GaVO4 [Cmcm], +1.5% uniaxial strain along [100]; r2SCAN; E_strain 1.630 meV/atom; uniaxial stress (tension positive) 3.106 GPa
Pb6SSe4Te [P3m1], -2.4% biaxial strain in the (0001) plane; GFN1-xTB (tight binding); E_strain 7.540 meV/atom; mean in-plane stress σ_∥ (positive = tensile) -1.921 GPa
C14 Laves phase TaCo2, +1% biaxial strain in the (0001) plane; PET-OMat-S (machine-learned potential); E_strain 3.153 meV/atom; mean in-plane stress σ_∥ (positive = tensile) 3.905 GPa
C16H24Cl2N2O4 [P-1], +2% biaxial strain in the (001) plane; rVV10; E_strain 0.456 meV/atom; mean in-plane stress σ_∥ (positive = tensile) 0.393 GPa
scheelite SrWO4 [I41/a], -3% uniaxial strain along [110]; PET-OMat-S (machine-learned potential); E_strain 3.765 meV/atom; uniaxial stress (tension positive) -2.613 GPa
SnGe2SiSe8 [P-4], +1% biaxial strain in the (100) plane; MACE-MPA-0 (machine-learned potential); E_strain 0.742 meV/atom; mean in-plane stress σ_∥ (positive = tensile) 0.395 GPa
Fe6Pt5Ni [Immm], +1% biaxial strain in the (100) plane; SevenNet-0 (machine-learned potential); E_strain 1.315 meV/atom; mean in-plane stress σ_∥ (positive = tensile) 1.561 GPa
davemaoite (CaSiO3) [Pm-3m], -1.5% biaxial strain in the (001) plane; rigid-ion Morse (force field); E_strain 3.386 meV/atom; mean in-plane stress σ_∥ (positive = tensile) -3.827 GPa
Ga2AlB2N5 [Imm2], +5.4% shear strain between [010] and [001]; MACE-MPA-0+D3(BJ) (machine-learned potential); E_strain 14.80 meV/atom; shear stress σ_s 10.09 GPa
TiCr2AlC2 [P63/mmc], +2% uniaxial strain along [0001]; MACE-MPA-0 (machine-learned potential); E_strain 3.150 meV/atom; uniaxial stress (tension positive) 4.786 GPa
Ti5Co4Al [P4/mmm], -3% biaxial strain in the (110) plane, other dimensions held; PET-OMat-S (machine-learned potential); E_strain 27.57 meV/atom; mean in-plane stress σ_∥ (positive = tensile) -11.37 GPa
FeNi6Ge [P4/mmm], +1.6% uniaxial strain along [001]; MACE-MPA-0 (machine-learned potential); E_strain 1.259 meV/atom; uniaxial stress (tension positive) 2.252 GPa
B19 NbPt, +1.5% shear strain between [001] and [100]; SevenNet-0 (machine-learned potential); E_strain 0.457 meV/atom; shear stress σ_s 0.578 GPa
Mg3Cd3S4Se2 [P3m1], +3% biaxial strain in the (0001) plane; PET-OMat-S (machine-learned potential); E_strain 11.85 meV/atom; mean in-plane stress σ_∥ (positive = tensile) 2.383 GPa
Sr2HgAsSb [Cmc21], -0.5% biaxial strain in the (001) plane; r2SCAN; E_strain 0.458 meV/atom; mean in-plane stress σ_∥ (positive = tensile) -0.429 GPa
Zr4N2O5 [I4cm], +2% biaxial strain in the (110) plane; MACE-MPA-0+D3(BJ) (machine-learned potential); E_strain 10.38 meV/atom; mean in-plane stress σ_∥ (positive = tensile) 6.706 GPa